DFT results

| Crystal | Symmetry | System | Method | Remark | Result |
|---|---|---|---|---|---|
| IrNiZnZr | F-43m, cubic | using the MgZrIrNi cell parameters | rSCAN | - | computed band gap 0.00 eV |
| Br3ClHgRb2 | Cm, monoclinic | - | DFT-PBEsol | - | electron band mass 0.34 m_0 |
| CsNa2NbO4 | I-42m, tetragonal | using the Na2TlNbO4 cell parameters | r²SCAN+D3(BJ) | - | frequency of the lowest Γ-point optical mode (negative values denote imaginary frequencies) 89.66 cm⁻¹; ε∞ (isotropic average) 2.993; direction-averaged n(0) 1.730; refractive index difference ne − no 0.024 |
| CsMnNaTe2 | I-4m2, tetragonal | - | DFT-PBEsol | - | cell volume per atom 33.8 Å^3/atom |
| NbScW4 | F-43m, cubic | using the ScZrW4 cell parameters | DFT-HSE06 | - | computed band gap 0.00 eV |
| CdLi2Te4Th | P2/m, monoclinic | - | DFT-r2SCAN | - | a-axis lattice constant 7.527 Å; b-axis lattice constant 4.407 Å; length of lattice vector c 7.536 Å; crystal density 6.133 g/cm^3; avg. NN distance rNN 3.008 Å; lattice parameter β (conventional cell) 109.8 degrees |
| K4O3Pd2S3 | Cm, monoclinic | - | DFT-r2SCAN | - | computed band gap 0.79 eV |
| AlAsO4 | Fd-3m, cubic | - | AM05 | - | electron band mass 0.35 m_0 |
| Co3Ni2PdPt6 | P-1, triclinic | - | DFT-PBEsol | - | average distance between Pd and its 12 nearest neighbours 2.688 Å |
| CuNi2Zn4 | I4/mmm, tetragonal | - | SevenNet-l3i5 (machine-learned potential) | - | modulus of rigidity (Hill average) 23.77 GPa; Young's modulus (Voigt–Reuss–Hill average) 66.77 GPa; elastic stiffness constant C11 120.9 GPa; elastic stiffness constant C12 119.4 GPa; elastic stiffness constant C13 106.2 GPa; elastic stiffness constant C33 144.9 GPa |
| AuBa2ClO2 | R-3m, rhombohedral | - | MACE-MPA-0 (machine-learned potential) | - | formation enthalpy -2.18 eV atom⁻¹ |
| BeZnSe2 | P-4m2 | +1% uniaxial strain along [001] | SOGGA | - | computed direct band gap 2.347 eV |
| Al2CdO4 | P-42m, tetragonal | using the CdGa2O4 cell parameters | DFT-HSE06 | - | computed band gap 3.73 eV |
| AgCa2Co3 | R-3m, rhombohedral | - | WC | - | magnetic moment per atom 0.61 Bohr magnetons per atom |
| PtTa | Amm2, orthorhombic | using the MoPt cell parameters | DFT-r2SCAN | without LO-TO splitting | ω_max(Γ) 206 cm⁻¹ |
| SnC | Imm2 | - | DFT-r2SCAN | - | cell volume per atom 16.4 Å^3/atom |
| LiN3 | I4/mcm, tetragonal | - | DFT-PBEsol | doubtful: two programs disagree under PBEsol | frequency of the lowest Γ-point optical mode (negative values denote imaginary frequencies) -109.2 cm⁻¹ |
| Mg6O8Ti | Fm-3m, cubic | uniaxial [001] strain of -0.75% | r²SCAN+rVV10 | - | cell volume per atom 9.8 Å^3/atom |
| Al2Co2PbSi | Imma, orthorhombic | using the Co2Al2SiGe cell parameters | DFT-PBEsol | without LO-TO splitting | ω_max(Γ) 475 cm⁻¹ |
| K3H2Br | P-3m1 | - | SevenNet-0 (machine-learned potential) | - | formation enthalpy -0.72 eV atom⁻¹ |
| CrNi2Pd | P4/mmm, tetragonal | - | DFT-PBEsol | without LO-TO splitting | ω_max(Γ) 266 cm⁻¹ |
| CrSiY | P4/nmm, tetragonal | - | mBEEF | not the ground state; doubtful | mean density of states in a window of roughly ±0.2 eV centred on EF 1.108 states/eV per atom |
| V2PdN | P63/mmc | - | DFT-HSE06 | - | computed band gap 0.00 eV |
| SrTl2O2 | R-3m | - | rev-vdW-DF2 | - | K0 36 GPa |